First-principles data

DFT-PBEsol run on GeMoSi(100) slab (I4mm), 6.5 Å thick layer finished: work function Φ = 4.72 eV